MgO (space group R-3m), N substituting for O, under -2.4% of biaxial strain in the (111) plane, 1 in 16 by SevenNet-l3i5 (machine-learned potential) -> ΔE_sub 5.66 eV
NbCrP (space group Pnma), (001) surface, 3.7 Å film by DFT (PBE) -> γ_surf 2.36 J m⁻²